Formula, Symmetry, Theory, Remark, ScInN2–ScGaN2 mixing energy (P4/mmm endmembers as reference) [meV/atom]
Sc3InGa2N6, C2/m, MACE-MPA-0 (machine-learned potential), doubtful: the cell and its end members may not have kept one structure, 0.775